Computed values

ZrCl2I2 (P2/c), S_Cl, 1 in 12 by DD-r2SCANH => calculated highest occupied to lowest unoccupied eigenvalue gap 2.225 eV, total spin magnetic moment of the cell 1 μ_B, largest atomic spin magnetic moment 0.410 μ_B
Cu2HgSnS4 (I-42m), Cd_Cu, 12.5% Cd by GGA-PBEsol => calculated highest occupied to lowest unoccupied eigenvalue gap 0.000 eV
As14Au2Te19 (P1), close pair by HSE => calculated highest occupied to lowest unoccupied eigenvalue gap 0.000 eV
Pb3SnSe3Te (Amm2) by r²SCAN => calculated highest occupied to lowest unoccupied eigenvalue gap 0.068 eV